Simulation summary

Formula  Space group  Case  Functional  Result
trigonal ScIn2AlN4  P3m1  -  PBEsol  Debye temperature from elastic constants 453.1 K
orthorhombic V3WSi8  Immm  -  PBEsol  average DOS within approximately ±0.4 eV of the Fermi level 0.379 states/eV per atom
cubic Ni2CuIn  F-43m  -  r2SCAN  average volume per atom 13.0 Å³/atom
RhCo3  P21/m  -1.5% biaxial strain in the (100) plane  LDA  average DOS within approximately ±0.2 eV of the Fermi level 1.323 states/eV per atom; spin polarization around the Fermi energy 6.41 %; max. atomic spin moment ms 1.458 μB; energy difference ΔE with respect to the unstrained lattice 6.789 meV atom⁻¹; mean in-plane stress (negative in compression) -6.664 GPa
cubic MgZnSe2  Fd-3m  -  GLLB-SC  direction-averaged hole mass mh (harmonic mean) 0.578 m₀
half-Heusler ScNiSb  -  -  r2SCAN  average volume per atom 18.8 Å³/atom
trigonal InGa2AlSe4  P3m1  (0001) biaxial strain, ε = +1%  LDA  direction-averaged hole mass mh (harmonic mean) 0.173 m₀
monoclinic Ti4SSe7  Pm  -  PBE+D3(BJ)  average volume per atom 20.8 Å³/atom
hexagonal ErCrPb  P-62m  -  PBE  average volume per atom 23.3 Å³/atom
SrYIr4C4  F222  at 2 GPa  PBEsol  cell length a 6.397 angstrom; unit cell dimension b 9.295 angstrom; cell parameter along the c axis 9.378 angstrom; density 11.83 g cm⁻³; average nearest-neighbour interatomic distance 2.159 angstrom; shortest Ir nearest-neighbour distance 1.970 angstrom
hexagonal Co4GeSi  P-6m2  in the Pd4GeSi lattice  LDA  net magnetic moment μ 0.54 μB/atom
tetragonal Mn5Co3  I4/mmm  -  MEAM (force field)  average volume per atom 11.7 Å³/atom